Experiment gives unstrained CuAlSe2 (I-42d) a band gap of 2.6 eV. hybrid DFT (HSE06) predicts that CuAlSe2 in P42/m (+2.25% biaxial strain in the (001) plane, other dimensions held) has a computed minimum direct band gap of 4.064 eV, an elastic strain energy of 1.027 meV per atom and an average of the two in-plane principal stresses (tension taken as positive) of 0.236 GPa.

DFT-PBEsol predicts that BiInNb6 in Pm-3 has a volume per atom of 18 Å³/atom.